## SrCaPI (R3m), Si on P's site
r²SCAN, against HSE06's band edges results
defect's donor level, below the conduction-band bottom: 1.51 eV
Si's acceptor level above the valence-band top: 1.43 eV
defect's deepest level, from the nearer band edge: 0.94 eV

## Mg$_{2}$BiI (I$\bar{4}$2d, No. 122), H interstitial defect
r²SCAN+rVV10, against HSE06's band edges results
defect's donor level, below the conduction-band bottom: 0.91 eV
defect's acceptor level, above the valence-band top: 0.89 eV
defect's deepest level, from the nearer band edge: 0.66 eV
formation energy of interstitial H⁺ at the valence-band top: 0.51 eV

## PbNd₆Ge₂S₁₄ (No. 143), interstitial H
r²SCAN, against HSE06's band edges results
remark: 4f levels left out
defect's donor level, below the conduction-band bottom: 0.91 eV
defect's acceptor level, above the valence-band top: 0.98 eV
defect's deepest level, from the nearer band edge: 0.91 eV
formation energy of interstitial H⁺ at the valence-band top: 0.51 eV

## ordered Mg$_{0.25}$Zn$_{0.75}$Te (P$\bar{4}$3m, No. 215), H interstitial defect
r²SCAN+rVV10, against HSE06's band edges results
defect's donor level, below the conduction-band bottom: 1.30 eV
defect's acceptor level, above the valence-band top: 1.08 eV
defect's deepest level, from the nearer band edge: 1.08 eV
formation energy of interstitial H⁺ at the valence-band top: 1.05 eV

## ullmannite-type BiIrS, H interstitial defect
a hydrogen-like model (on r²SCAN's band mass) results
remark: a hydrogen-like estimate
defect's donor level, below the conduction-band bottom: 0.01 eV
defect's deepest level, from the nearer band edge: 0.01 eV

## Sr$_{2}$PtO$_{4}$ (Pbam, No. 55), substitutional Ag on the Sr site
r²SCAN, against HSE06's band edges results
defect's donor level, below the conduction-band bottom: 1.81 eV
height of Ag's acceptor level above the valence-band top: 1.34 eV
defect's deepest level, from the nearer band edge: 1.15 eV

## NaAgBeGeO4 (Pc), Zn on Be's site
r²SCAN, against HSE06's band edges results
defect's donor level, below the conduction-band bottom: 2.43 eV
defect's deepest level, from the nearer band edge: 0.73 eV

## Ag$_{4}$(SO$_{4}$)Te (P2$_{1}$3, No. 198), substitutional N on the O site
r²SCAN, against HSE06's band edges results
defect's donor level, below the conduction-band bottom: 1.26 eV
defect's deepest level, from the nearer band edge: 0.55 eV
dopant acceptor level above the valence-band top: 1.28 eV

## NiW$_{4}$Mo$_{3}$S$_{14}$ (R3, No. 146), H interstitial defect
r²SCAN+rVV10, against HSE06's band edges results
defect's donor level, below the conduction-band bottom: 0.68 eV
defect's deepest level, from the nearer band edge: 0.50 eV
formation energy of interstitial H⁺ at the valence-band top: 1.46 eV

## PbSnI$_{6}$ (P$\bar{3}$m1, No. 164), H interstitial defect
r²SCAN+rVV10, against HSE06's band edges results
defect's donor level, below the conduction-band bottom: 0.98 eV
defect's deepest level, from the nearer band edge: 0.95 eV

## ordered Ga$_{0.5}$Al$_{0.5}$Te (R3m, No. 160), H interstitial defect
r²SCAN+rVV10, against HSE06's band edges results
defect's donor level, below the conduction-band bottom: 1.15 eV
defect's acceptor level, above the valence-band top: 0.21 eV
defect's deepest level, from the nearer band edge: 0.21 eV
formation energy of interstitial H⁺ at the valence-band top: 1.12 eV

## BaGeSi$_{3}$O$_{9}$ (P$\bar{6}$c2, No. 188), substitutional N on the O site
r²SCAN, against HSE06's band edges results
defect's donor level, below the conduction-band bottom: 5.29 eV
defect's deepest level, from the nearer band edge: 2.37 eV
defect's acceptor level, above the valence-band top: 2.37 eV
defect's classical barrier to capture: 0.91 eV